First-principles data

| Compound | Symmetry | Theory | Remark | Hole mass (harmonic mean over directions) [m_e] |
|---|---|---|---|---|
| Sr2TiSnO6 | Amm2 | LDA+U | doubtful | 1.102 |